Mo(NH3)Cp adsorbed on Mo/N-terminated β-Mo2N(001) by r2SCAN+rVV10//rev-vdW-DF2 (remark: the same calculation in rev-vdW-DF2 missed its lab check) → formation energy (against Mo(s), CH4(g), NH3(g) and H2(g)) 5.07 eV